{"formula": "IrNb₅", "sg": "No. 65", "case": "keeping the V₅Ir lattice", "xc": "r2SCAN-L", "calculated band gap [eV]": 0.00}